When CuInTeS in Cc is calculated with r²SCAN and r²SCAN+rVV10, the static dielectric constant κ is 14.